{"formula": "alpha-quartz SiO2", "sg": "No. 154", "case": "Ge–Ge defect pair (Ge_Si–Ge_Si), charge -1, spin 1/2, about C1 symmetry, nucleus: O with 1 Si at 1.58 Å and 1 Ge at 1.80 Å, 1.8 Å from the atom with the most spin", "xc": "HSE", "remark": "this charge is never the stable one", "¹⁷O Fermi contact term [MHz]": -49.9, "axial component of the ¹⁷O hyperfine tensor, (A∥ − A_iso)/2 [MHz]": -3.02, "CQ(¹⁷O) [MHz]": -6.07, "quadrupolar asymmetry parameter ηQ": 0.32, "Voronoi atomic spin population ρ [electrons]": 0.022, "Ns↑ − Ns↓ in the atom's PAW sphere [electrons]": 0.005}